crystal	symmetry	functional	result
ZnSnVF6	P-31c	r²SCAN+U	mean Bader charge (Zn) 1.51 e; mean Bader charge (Sn) 1.71 e; mean Bader charge (V) 1.61 e; mean Bader charge (F) -0.81 e
Fe3O16P2	No. 2	r²SCAN+U+rVV10	bulk modulus 21 GPa
TiV5W4	P4/mmm	DFT-r2SCAN	magnetisation 0.18 T; spin polarisation at Fermi level -20 %
lead orthophosphate	No. 15	DFT-r2SCAN	mean Bader charge (Pb) 1.50 e; mean Bader charge (P) 3.85 e; mean Bader charge (O) -1.53 e